Relaxed structures from a DFT study of an O vacancy near the interface of SiO2 on Ge(001)

They can include metastable forms and reference structures, such as a clean host or a free molecule. Learned potentials proposed many of the starting structures, and made any amorphous part.

A periodic cell (Ge96H4O70Si30, charge +2), relaxed in r2SCAN:
200
Lattice="11.3532 0 0 0 11.3532 0 -0.0758 -0.4005 28.642" pbc="T T T"
O 5.623 11.263 0.3
O 11.246 5.6 0.455
Ge 9.791 10.12 0.654
Ge 6.89 6.974 0.87
Ge 6.708 1.135 0.999
Ge 3.6 3.723 1.035
Ge 4.478 10.106 1.01
Ge 1.98 1.863 1.091
Ge 1.088 6.79 1.141
Ge 10.183 4.478 1.272
Ge 11.139 8.591 2.157
Ge 0.023 2.67 2.348
Ge 5.443 2.747 2.31
Ge 8.291 5.58 2.328
Ge 8.405 11.284 2.281
Ge 2.675 5.487 2.43
Ge 5.596 8.432 2.35
Ge 2.827 11.316 2.366
Ge 1.313 9.849 3.65
Ge 9.835 1.313 3.711
Ge 6.942 4.095 3.721
Ge 4.155 6.969 3.72
Ge 9.827 7.084 3.663
Ge 7.068 9.815 3.754
Ge 4.215 1.294 3.856
Ge 1.291 4.157 3.899
Ge 8.417 2.73 5.134
Ge 5.581 5.564 5.147
Ge 2.719 8.415 5.097
Ge 11.273 11.244 5.122
Ge 2.755 2.698 5.234
Ge 11.2 5.639 5.162
Ge 8.436 8.405 5.186
Ge 5.64 11.218 5.197
Ge 4.15 9.807 6.548
Ge 1.31 1.291 6.592
Ge 7.039 1.303 6.594
Ge 4.176 4.159 6.597
Ge 9.805 4.186 6.557
Ge 1.322 7.016 6.571
Ge 7.001 6.976 6.569
Ge 9.876 9.827 6.575
Ge 5.602 2.726 7.998
Ge 11.254 2.761 7.951
Ge 2.744 5.58 7.982
Ge 8.41 5.575 8.003
Ge 5.573 8.393 7.959
Ge 11.276 8.42 8.014
Ge 2.743 11.227 7.982
Ge 8.452 11.237 7.993
Ge 4.171 1.288 9.396
Ge 9.866 1.335 9.371
Ge 1.335 4.145 9.398
Ge 7.019 4.148 9.422
Ge 4.178 6.985 9.396
Ge 9.845 6.986 9.423
Ge 1.339 9.837 9.431
Ge 6.997 9.807 9.375
Ge 5.591 -0.138 10.805
Ge 11.268 -0.055 10.805
Ge 2.756 2.707 10.812
Ge 8.448 2.709 10.803
Ge 5.591 5.564 10.816
Ge 11.282 5.561 10.823
Ge 2.783 8.414 10.804
Ge 8.406 8.417 10.818
Ge 7.035 1.267 12.198
Ge 4.201 4.111 12.215
Ge 9.881 4.101 12.226
Ge 1.374 7.004 12.202
Ge 6.989 6.994 12.246
Ge 9.809 9.905 12.187
Ge 1.339 1.31 12.271
Ge 4.182 9.813 12.26
Ge 11.287 8.519 13.498
Ge 5.644 2.664 13.607
Ge 2.802 5.549 13.596
Ge 8.434 5.527 13.572
Ge 2.74 -0.142 13.679
Ge 8.397 -0.101 13.709
Ge 11.281 2.708 13.719
Ge 5.57 8.394 13.713
Ge 9.917 7.011 14.802
Ge 4.186 1.283 15.04
Ge 7.074 4.074 15.008
Ge 1.347 4.222 15.064
Ge 4.142 6.962 15.121
Ge 1.338 9.777 15.108
Ge 9.836 1.292 15.164
Ge 6.984 9.795 15.155
Ge 0.388 6.2 16.165
Ge 3.055 3.017 16.306
Ge 2.232 7.873 16.349
Ge 8.711 8.472 16.289
Ge 8.789 3.08 16.444
Ge 5.49 5.308 16.353
Ge 5.534 -0.109 16.525
Ge 11.013 10.938 16.495
H 9.865 4.152 16.61
O 4.215 4.215 16.928
O 9.964 9.565 16.855
O 6.622 1.003 17.372
O 10.87 6.073 17.723
O 2.459 2.311 17.835
O 6.497 5.667 17.794
O 8.295 7.666 17.802
H 2.5 8.198 17.816
O 4.6 10.417 17.816
O 8.363 2.73 18.142
O 5.716 8.063 18.136
O 11.295 0.049 18.197
Si 6.961 7.069 18.464
Si 7.031 1.948 18.619
O 1.266 4.487 18.704
Si 5.183 9.373 18.913
O 5.865 2.99 18.994
Si 2.202 3.246 19.119
Si 0.147 5.568 19.11
O 8.973 10.616 19.34
Si 10.581 10.741 19.494
O 3.535 3.9 19.734
O 6.43 9.988 19.712
O 11.108 9.236 19.775
O 0.812 6.822 19.893
O 7.267 1.107 19.976
O 10.362 4.856 20.006
O 4.077 8.874 19.965
O 7.291 6.974 20.083
Si 5.06 3.729 20.152
Si 7.641 10.909 20.192
O 1.553 2.399 20.339
O 5.56 5.218 20.484
Si 0.509 8.188 20.7
O 10.914 0.3 20.796
Si 6.897 5.799 21.124
O 9.59 2.555 21.182
Si 9.555 4.16 21.188
O 8.033 4.658 21.198
Si 3.406 8.377 21.331
O 1.867 8.86 21.277
O 3.373 6.751 21.478
O 5.161 2.976 21.588
O 7.866 10.624 21.763
Si 10.483 1.389 21.893
Si 1.618 2.878 21.886
O 1.65 4.527 21.866
O 11.043 7.748 22.044
Si 2.658 5.676 22.462
O 0.364 2.164 22.598
O 10.242 4.654 22.602
O 4.183 9.042 22.59
O 2.903 2.402 22.728
O 6.621 6.203 22.704
Si 4.263 3.255 22.905
O 9.687 0.637 23.089
Si 8.206 0.007 23.152
O 3.857 4.817 23.165
O 7.21 1.251 23.443
O 1.728 6.58 23.453
Si 0.38 7.49 23.482
O 4.897 0.092 23.575
Si 4.382 9.952 23.908
O 5.113 2.698 24.149
Si 10.053 5.19 24.063
Si 5.807 1.242 24.234
O 0.646 8.894 24.202
Si 7.03 6.214 24.252
O 10.628 6.637 24.343
O 8.015 10.257 24.325
O 8.348 5.103 24.41
O 7.596 7.66 24.618
O 2.963 10.152 24.64
O 5.542 9.279 24.843
Si 7.135 9.155 25.104
O 10.29 4.181 25.341
Si 1.646 9.514 25.3
O 6.085 5.641 25.446
O 6.083 1.007 25.828
Si 8.752 4.054 25.814
O 8.189 2.573 25.901
O 2.163 8.307 26.249
O 0.812 10.594 26.181
H 9.693 7.924 26.676
O 7.516 9.238 26.682
Si 6.853 2.068 26.765
Si 6.413 4.985 26.928
O 5.961 3.429 26.963
O 8.087 4.93 26.984
Si 8.656 8.485 27.574
Si 2.391 8.346 27.842
Si 0.774 10.861 27.784
O 1.611 0.862 28.072
O 7.343 1.466 28.162
H 3.802 3.678 28.226
O 5.855 5.768 28.207
O 3.9 8.778 28.218
O 1.978 6.895 28.394
O 10.687 -0.332 28.502
O 8.045 7.326 28.504
O 1.421 9.513 28.471

A periodic cell (Ge96H4O70Si30, charge +2), relaxed in r2SCAN:
200
Lattice="11.3532 0 0 0 11.3532 0 -0.0758 -0.4005 28.642" pbc="T T T"
O 7.997 7.98 0.088
O 11.323 5.665 0.211
O 5.595 11.223 0.346
Ge 10.142 4.352 0.481
Ge 9.824 10.113 0.587
Ge 6.854 6.862 0.83
Ge 3.625 3.667 1.013
Ge 1.087 6.751 1.048
Ge 4.465 10.038 1
Ge 6.652 1.085 1.075
Ge 1.946 1.844 1.059
Ge 11.268 2.766 2.108
Ge 8.432 5.41 2.068
Ge 11.13 8.542 2.109
Ge 5.567 8.321 2.329
Ge 8.408 11.217 2.259
Ge 2.795 11.281 2.339
Ge 5.411 2.712 2.377
Ge 2.656 5.444 2.375
Ge 9.758 6.993 3.513
Ge 9.85 1.335 3.576
Ge 6.999 4.117 3.606
Ge 1.281 9.81 3.597
Ge 4.104 6.924 3.688
Ge 7.032 9.752 3.691
Ge 1.204 4.095 3.758
Ge 4.153 1.25 3.855
Ge 8.412 2.705 5.057
Ge 5.583 5.524 5.083
Ge 11.157 5.603 5.072
Ge 8.427 8.331 5.109
Ge 2.679 8.382 5.074
Ge 11.246 11.247 5.051
Ge 2.674 2.693 5.184
Ge 5.614 11.167 5.17
Ge 1.277 1.261 6.547
Ge 7.028 1.279 6.519
Ge 4.154 4.12 6.516
Ge 9.788 4.151 6.493
Ge 6.983 6.94 6.511
Ge 1.273 6.967 6.505
Ge 4.125 9.762 6.513
Ge 9.845 9.796 6.478
Ge 11.221 2.727 7.93
Ge 2.723 5.546 7.935
Ge 5.556 8.353 7.938
Ge 8.431 11.203 7.943
Ge 5.579 2.692 7.951
Ge 8.39 5.536 7.967
Ge 11.241 8.393 7.965
Ge 2.719 11.196 7.956
Ge 9.835 1.293 9.338
Ge 6.978 9.782 9.332
Ge 4.151 1.261 9.355
Ge 1.318 4.111 9.352
Ge 6.989 4.114 9.378
Ge 4.153 6.946 9.357
Ge 9.816 6.961 9.376
Ge 1.306 9.803 9.387
Ge 11.242 -0.092 10.799
Ge 2.736 2.678 10.8
Ge 8.424 2.682 10.789
Ge 5.564 5.53 10.806
Ge 11.264 5.535 10.795
Ge 2.754 8.38 10.784
Ge 8.381 8.39 10.803
Ge 5.57 11.189 10.793
Ge 7.012 1.245 12.18
Ge 4.172 4.081 12.206
Ge 9.867 4.075 12.195
Ge 1.351 6.969 12.178
Ge 6.963 6.97 12.228
Ge 4.152 9.784 12.231
Ge 9.784 9.865 12.178
Ge 1.318 1.281 12.255
Ge 11.265 8.472 13.513
Ge 5.615 2.635 13.623
Ge 2.769 5.522 13.611
Ge 8.421 5.501 13.566
Ge 2.72 -0.173 13.686
Ge 8.377 -0.123 13.713
Ge 11.262 2.688 13.722
Ge 5.537 8.374 13.712
Ge 9.902 6.966 14.82
Ge 7.06 4.053 14.994
Ge 4.157 1.255 15.05
Ge 1.307 4.21 15.085
Ge 4.105 6.947 15.119
Ge 1.316 9.739 15.107
Ge 6.944 9.79 15.14
Ge 9.816 1.274 15.159
Ge 3.026 2.994 16.335
Ge 0.34 6.168 16.263
Ge 8.671 8.455 16.273
Ge 8.773 3.069 16.448
Ge 5.484 5.304 16.35
Ge 2.208 7.851 16.389
Ge 10.995 10.914 16.509
Ge 5.522 -0.11 16.562
H 9.855 4.138 16.585
O 9.923 9.553 16.816
O 4.222 4.185 16.872
O 6.619 1.011 17.369
O 6.473 5.665 17.785
O 10.831 6.009 17.811
O 8.27 7.641 17.768
H 2.521 8.211 17.837
O 4.598 10.414 17.84
O 2.464 2.327 17.876
O 8.355 2.73 18.135
O 5.703 8.066 18.141
O -0.048 0 18.195
Si 6.943 7.064 18.474
Si 7.027 1.947 18.636
O 1.222 4.45 18.774
Si 5.191 9.372 18.947
O 5.857 2.976 19.008
Si 2.247 3.274 19.174
Si 0.155 5.572 19.222
O 8.986 10.609 19.345
Si 10.59 10.749 19.532
O 3.584 4.022 19.646
O 6.456 9.99 19.706
O 0.874 6.877 19.86
O 11.111 9.257 19.86
O 7.287 1.102 19.977
O 4.088 8.894 20
O 7.309 6.997 20.066
Si 5.072 3.761 20.163
O 10.431 4.946 20.23
Si 7.663 10.907 20.213
O 1.729 2.387 20.418
O 5.65 5.21 20.487
O 10.91 0.392 20.76
Si 0.539 8.19 20.754
Si 6.926 5.873 21.184
O 9.598 2.632 21.26
O 1.885 8.896 21.314
Si 9.613 4.241 21.425
O 8.107 4.794 21.359
Si 3.427 8.428 21.393
O 3.411 6.805 21.537
O 5.078 2.983 21.582
O 7.883 10.64 21.783
Si 10.499 1.443 21.912
O 1.728 4.55 21.869
Si 1.681 2.901 21.961
O 11.084 7.666 22.066
Si 2.701 5.711 22.513
O 0.412 2.163 22.604
O 4.202 9.158 22.614
O 6.514 6.398 22.669
O 2.917 2.456 22.889
O 10.322 4.572 22.857
Si 4.292 3.303 22.966
O 9.731 0.632 23.084
Si 8.228 0.063 23.159
O 3.91 4.868 23.204
O 7.261 1.34 23.388
O 1.763 6.583 23.507
Si 0.377 7.439 23.54
O 4.932 0.202 23.638
Si 4.375 10.069 23.943
O 5.205 2.784 24.175
O 8.332 5.356 24.237
Si 7.064 6.338 24.197
O 0.654 8.899 24.163
Si 5.903 1.333 24.257
Si 9.928 5.215 24.282
O 7.978 10.384 24.375
O 10.667 6.638 24.452
O 7.547 7.822 24.574
O 2.927 10.254 24.625
O 5.494 9.407 24.922
Si 7.095 9.263 25.126
Si 1.632 9.542 25.258
O 6.091 5.766 25.389
O 10.273 4.323 25.615
O 6.272 1.091 25.827
O 2.18 8.339 26.201
O 0.767 10.587 26.161
O 8.463 2.563 26.349
H 9.514 7.741 26.699
O 7.495 9.308 26.706
Si 6.965 2.129 26.849
Si 9.231 3.92 26.785
Si 6.483 5.062 26.806
O 6.068 3.494 26.893
O 8.119 5.099 27.012
Si 8.585 8.482 27.576
Si 2.416 8.357 27.788
Si 0.792 10.86 27.755
O 1.662 0.844 28.028
O 5.842 5.834 28.087
H 3.921 3.616 28.224
O 3.921 8.808 28.155
O 7.221 1.52 28.309
O 2.056 6.913 28.384
O 1.434 9.507 28.438
O 10.735 -0.301 28.534

A periodic cell (Ge96H4O70Si30, charge +1, net moment 1 μB), relaxed in r2SCAN:
200
Lattice="11.3532 0 0 0 11.3532 0 -0.0758 -0.4005 28.642" pbc="T T T"
O 11.257 5.614 0.329
O 5.635 11.254 0.319
Ge 9.791 10.103 0.684
Ge 10.101 4.341 0.831
Ge 6.909 6.911 0.914
Ge 6.708 1.133 1.024
Ge 4.488 10.096 1.026
Ge 1.931 1.857 1.134
Ge 3.583 3.689 1.058
Ge 1.05 6.734 1.115
Ge 8.405 5.492 2.249
Ge 11.143 8.555 2.161
Ge 5.445 2.748 2.331
Ge 11.331 2.771 2.301
Ge 8.414 11.288 2.301
Ge 2.654 5.472 2.429
Ge 5.606 8.407 2.351
Ge 2.829 11.312 2.374
Ge 9.796 7.053 3.635
Ge 1.312 9.836 3.642
Ge 9.869 1.343 3.682
Ge 6.975 4.119 3.689
Ge 4.143 6.959 3.708
Ge 7.065 9.809 3.756
Ge 4.213 1.291 3.868
Ge 1.277 4.13 3.891
Ge 8.421 2.728 5.112
Ge 5.588 5.559 5.125
Ge 11.196 5.633 5.138
Ge 2.715 8.404 5.092
Ge 11.274 11.248 5.104
Ge 2.753 2.705 5.234
Ge 8.447 8.394 5.169
Ge 5.64 11.212 5.2
Ge 9.806 4.182 6.542
Ge 4.147 9.798 6.543
Ge 1.314 1.285 6.583
Ge 7.048 1.306 6.582
Ge 4.188 4.154 6.587
Ge 1.313 7.005 6.559
Ge 7.001 6.975 6.553
Ge 9.875 9.827 6.559
Ge 11.253 2.756 7.939
Ge 5.611 2.724 7.99
Ge 2.747 5.576 7.969
Ge 8.41 5.571 7.989
Ge 5.575 8.386 7.951
Ge 11.275 8.418 8.001
Ge 2.743 11.222 7.976
Ge 8.456 11.236 7.981
Ge 4.175 1.285 9.386
Ge 9.866 1.333 9.363
Ge 1.336 4.141 9.385
Ge 7.022 4.146 9.415
Ge 4.177 6.981 9.387
Ge 9.844 6.983 9.41
Ge 1.338 9.832 9.424
Ge 6.999 9.806 9.363
Ge 5.593 -0.141 10.797
Ge 11.268 -0.058 10.797
Ge 2.758 2.704 10.802
Ge 8.453 2.71 10.798
Ge 5.591 5.561 10.808
Ge 11.283 5.558 10.812
Ge 2.783 8.41 10.799
Ge 8.406 8.414 10.807
Ge 7.036 1.266 12.191
Ge 4.2 4.108 12.208
Ge 9.883 4.1 12.222
Ge 1.373 7 12.195
Ge 6.989 6.993 12.239
Ge 9.809 9.901 12.18
Ge 1.34 1.309 12.262
Ge 4.183 9.811 12.253
Ge 11.285 8.514 13.493
Ge 5.643 2.662 13.602
Ge 2.801 5.547 13.591
Ge 8.435 5.527 13.567
Ge 2.739 -0.144 13.672
Ge 8.398 -0.102 13.702
Ge 11.284 2.707 13.713
Ge 5.57 8.393 13.708
Ge 9.915 7.009 14.803
Ge 4.183 1.282 15.036
Ge 7.074 4.073 15.004
Ge 1.345 4.222 15.063
Ge 4.143 6.96 15.116
Ge 1.337 9.773 15.101
Ge 9.84 1.288 15.158
Ge 6.984 9.796 15.151
Ge 0.386 6.199 16.168
Ge 3.056 3.019 16.303
Ge 2.233 7.871 16.346
Ge 8.71 8.475 16.289
Ge 8.79 3.075 16.437
Ge 5.492 5.308 16.351
Ge 5.531 -0.109 16.522
Ge 11.016 10.933 16.491
H 9.866 4.147 16.607
O 4.22 4.212 16.931
O 9.959 9.568 16.866
O 6.609 1.011 17.376
O 10.869 6.078 17.732
O 2.46 2.319 17.839
O 6.498 5.668 17.797
O 8.285 7.676 17.807
H 2.498 8.197 17.814
O 4.601 10.418 17.822
O 8.367 2.725 18.14
O 5.703 8.056 18.15
O -0.044 0.042 18.196
Si 6.957 7.07 18.469
Si 7.03 1.954 18.617
O 1.268 4.497 18.715
Si 5.185 9.376 18.918
O 5.874 3.006 18.998
Si 2.206 3.255 19.12
Si 0.148 5.577 19.119
O 8.979 10.638 19.337
Si 10.587 10.749 19.494
O 3.539 3.91 19.735
O 6.446 9.986 19.701
O 11.1 9.243 19.791
O 0.813 6.833 19.899
O 7.258 1.113 19.976
O 10.368 4.867 20.023
O 4.087 8.894 19.987
O 7.292 6.977 20.088
Si 5.063 3.739 20.156
Si 7.645 10.918 20.189
O 1.56 2.406 20.342
O 5.56 5.227 20.497
Si 0.51 8.196 20.711
O 10.921 0.315 20.793
Si 6.898 5.808 21.136
O 9.59 2.564 21.186
Si 9.556 4.17 21.203
O 8.033 4.665 21.203
Si 3.408 8.39 21.347
O 1.869 8.874 21.279
O 3.371 6.763 21.486
O 5.16 2.978 21.588
O 7.868 10.631 21.76
Si 10.484 1.397 21.894
Si 1.619 2.886 21.888
O 1.651 4.535 21.867
O 11.05 7.754 22.056
Si 2.659 5.683 22.468
O 0.365 2.172 22.599
O 10.237 4.657 22.62
O 4.178 9.049 22.611
O 2.903 2.409 22.73
O 6.625 6.212 22.714
Si 4.265 3.259 22.907
O 9.687 0.641 23.085
Si 8.205 0.01 23.153
O 3.859 4.821 23.163
O 7.208 1.252 23.442
O 1.728 6.579 23.462
Si 0.382 7.494 23.497
O 4.893 0.098 23.59
Si 4.382 9.957 23.932
O 5.116 2.703 24.149
Si 10.04 5.197 24.082
Si 5.81 1.247 24.244
O 0.658 8.897 24.213
Si 7.029 6.22 24.268
O 10.624 6.643 24.349
O 8.018 10.257 24.32
O 8.344 5.109 24.424
O 7.597 7.667 24.626
O 2.966 10.15 24.667
O 5.55 9.287 24.855
Si 7.144 9.162 25.12
Si 1.648 9.509 25.33
O 10.289 4.195 25.361
O 6.066 5.655 25.448
O 6.091 1.016 25.832
O 8.192 2.584 25.924
Si 8.757 4.064 25.857
O 0.812 10.59 26.2
O 2.157 8.296 26.269
H 9.675 7.911 26.705
O 7.531 9.259 26.688
Si 6.85 2.078 26.783
Si 6.391 5.001 26.938
O 5.955 3.438 26.954
O 8.064 4.967 26.983
Si 8.645 8.484 27.605
Si 0.771 10.854 27.809
Si 2.398 8.341 27.867
O 1.608 0.851 28.098
O 7.324 1.468 28.176
H 3.798 3.642 28.25
O 5.834 5.769 28.22
O 3.905 8.805 28.209
O 2.019 6.894 28.435
O 10.677 -0.35 28.51
O 7.992 7.341 28.514
O 1.415 9.502 28.486

A periodic cell (Ge96H4O70Si30, charge +1, net moment 1 μB), relaxed in r2SCAN:
200
Lattice="11.3532 0 0 0 11.3532 0 -0.0758 -0.4005 28.642" pbc="T T T"
O 7.998 7.968 0.076
O 11.326 5.669 0.211
O 5.604 11.222 0.349
Ge 10.147 4.354 0.5
Ge 9.828 10.111 0.611
Ge 6.859 6.86 0.842
Ge 3.623 3.663 1.026
Ge 4.471 10.041 1.012
Ge 6.654 1.087 1.088
Ge 1.95 1.841 1.071
Ge 1.089 6.75 1.06
Ge 11.276 2.766 2.113
Ge 8.435 5.409 2.072
Ge 11.139 8.541 2.117
Ge 5.571 8.323 2.331
Ge 8.409 11.223 2.267
Ge 2.804 11.281 2.344
Ge 5.414 2.709 2.383
Ge 2.655 5.443 2.383
Ge 9.764 6.991 3.525
Ge 9.857 1.336 3.587
Ge 7.002 4.114 3.615
Ge 1.288 9.812 3.608
Ge 4.109 6.922 3.695
Ge 7.038 9.751 3.703
Ge 1.21 4.091 3.772
Ge 4.158 1.25 3.868
Ge 8.415 2.704 5.059
Ge 5.589 5.526 5.083
Ge 11.164 5.601 5.073
Ge 8.43 8.33 5.108
Ge 2.685 8.379 5.075
Ge 11.251 11.245 5.053
Ge 2.678 2.688 5.187
Ge 5.619 11.166 5.171
Ge 7.033 1.278 6.526
Ge 4.159 4.119 6.521
Ge 9.792 4.15 6.499
Ge 6.987 6.941 6.518
Ge 1.278 6.966 6.512
Ge 4.129 9.761 6.519
Ge 9.849 9.794 6.485
Ge 1.28 1.259 6.556
Ge 5.583 2.691 7.947
Ge 11.225 2.726 7.927
Ge 2.729 5.545 7.932
Ge 5.56 8.352 7.934
Ge 8.436 11.2 7.94
Ge 8.393 5.535 7.964
Ge 11.246 8.392 7.962
Ge 2.722 11.194 7.954
Ge 9.838 1.292 9.339
Ge 6.981 9.781 9.335
Ge 4.155 1.26 9.357
Ge 1.321 4.111 9.354
Ge 6.992 4.113 9.38
Ge 4.156 6.946 9.36
Ge 9.82 6.958 9.378
Ge 1.31 9.801 9.391
Ge 11.246 -0.092 10.791
Ge 2.739 2.676 10.791
Ge 8.425 2.679 10.781
Ge 5.568 5.529 10.8
Ge 11.267 5.533 10.789
Ge 2.758 8.379 10.779
Ge 8.385 8.389 10.794
Ge 5.574 11.188 10.784
Ge 7.013 1.243 12.18
Ge 4.175 4.08 12.204
Ge 9.867 4.071 12.194
Ge 1.354 6.968 12.178
Ge 6.968 6.968 12.225
Ge 4.157 9.784 12.229
Ge 9.789 9.863 12.175
Ge 1.323 1.28 12.252
Ge 11.269 8.471 13.501
Ge 5.618 2.636 13.61
Ge 2.771 5.519 13.6
Ge 8.426 5.501 13.555
Ge 2.723 -0.175 13.675
Ge 8.379 -0.127 13.699
Ge 11.266 2.686 13.711
Ge 5.541 8.372 13.701
Ge 9.904 6.967 14.816
Ge 4.16 1.256 15.045
Ge 7.06 4.058 14.988
Ge 1.311 4.206 15.082
Ge 4.109 6.944 15.111
Ge 1.317 9.739 15.1
Ge 6.949 9.785 15.138
Ge 9.82 1.266 15.15
Ge 0.345 6.166 16.25
Ge 3.03 2.993 16.321
Ge 5.482 5.304 16.341
Ge 8.675 8.453 16.262
Ge 8.776 3.065 16.426
Ge 2.208 7.847 16.373
Ge 5.525 -0.111 16.548
Ge 10.995 10.906 16.495
H 9.86 4.132 16.566
O 9.929 9.543 16.826
O 4.223 4.182 16.875
O 6.625 1.001 17.373
O 6.458 5.666 17.791
O 10.844 6.013 17.81
O 8.269 7.632 17.759
H 2.517 8.204 17.823
O 4.599 10.422 17.839
O 2.473 2.327 17.871
O 8.364 2.73 18.121
O 5.707 8.075 18.142
O -0.048 -0.006 18.187
Si 6.942 7.064 18.467
Si 7.042 1.945 18.627
O 1.238 4.454 18.779
Si 5.192 9.38 18.942
O 5.872 2.972 19.011
Si 2.26 3.273 19.166
Si 0.168 5.576 19.217
O 8.989 10.59 19.347
Si 10.593 10.745 19.522
O 3.596 4.016 19.651
O 6.45 10 19.713
O 0.886 6.878 19.866
O 11.123 9.259 19.868
O 7.312 1.106 19.973
O 4.092 8.899 20.001
O 7.305 6.999 20.062
Si 5.085 3.753 20.163
O 10.448 4.952 20.233
Si 7.668 10.907 20.21
O 1.739 2.386 20.412
O 5.66 5.2 20.503
O 10.906 0.396 20.749
Si 0.549 8.19 20.758
Si 6.934 5.878 21.185
O 9.604 2.64 21.258
O 1.894 8.894 21.324
Si 9.627 4.25 21.426
O 8.124 4.808 21.362
Si 3.438 8.43 21.394
O 3.423 6.805 21.538
O 5.087 2.969 21.581
O 7.885 10.642 21.782
Si 10.502 1.445 21.902
O 1.737 4.548 21.868
Si 1.689 2.899 21.953
O 11.094 7.666 22.071
Si 2.712 5.708 22.509
O 0.419 2.16 22.594
O 4.214 9.156 22.617
O 6.525 6.406 22.672
O 2.922 2.453 22.885
O 10.335 4.57 22.862
Si 4.299 3.296 22.962
O 9.735 0.637 23.077
Si 8.233 0.065 23.157
O 3.921 4.862 23.197
O 7.265 1.341 23.389
O 1.775 6.579 23.506
Si 0.389 7.435 23.545
O 4.94 0.198 23.646
Si 4.387 10.064 23.949
O 5.207 2.78 24.176
O 8.343 5.358 24.233
Si 7.077 6.342 24.2
O 0.668 8.894 24.169
Si 5.911 1.332 24.263
Si 9.938 5.211 24.289
O 7.989 10.386 24.372
O 10.681 6.632 24.457
O 7.566 7.824 24.576
O 2.939 10.244 24.633
O 5.511 9.403 24.923
Si 7.112 9.264 25.132
Si 1.643 9.535 25.27
O 6.104 5.771 25.391
O 10.279 4.319 25.62
O 6.283 1.093 25.831
O 2.188 8.331 26.211
O 0.778 10.584 26.165
O 8.473 2.563 26.358
H 9.53 7.757 26.708
O 7.514 9.316 26.709
Si 9.244 3.918 26.803
Si 6.494 5.066 26.812
Si 6.974 2.132 26.857
O 6.077 3.497 26.885
O 8.129 5.1 27.009
Si 8.598 8.489 27.591
Si 2.422 8.353 27.801
Si 0.795 10.856 27.764
O 1.666 0.839 28.035
O 5.85 5.832 28.091
H 3.918 3.611 28.235
O 3.924 8.816 28.161
O 7.221 1.523 28.316
O 2.065 6.91 28.394
O 1.432 9.5 28.442
O 10.733 -0.307 28.53
